DFT results

Crystal; Space group; System; Functional; Al-N bond length (most elongated bond of this type) under a tensile strain of 0% [angstrom]; Al-N bond length (most elongated bond of this type) under a tensile strain of 1% [angstrom]; Al-N bond length (most elongated bond of this type) under a tensile strain of 2.5% [angstrom]; Al-N bond length (most elongated bond of this type) under a tensile strain of 5% [angstrom]; Al-N bond length (most elongated bond of this type) under a tensile strain of 7.5% [angstrom]; Al-N bond length (most elongated bond of this type) under a tensile strain of 10% [angstrom]
AlN; P63mc; wurtzite, [0001] tension at a fixed hydrostatic pressure of 4 GPa, other stress components relaxed, stress and strain relative to the hydrostatic state; r2SCAN; 1.887; 1.895; 1.909; 1.937; 1.972; 2.014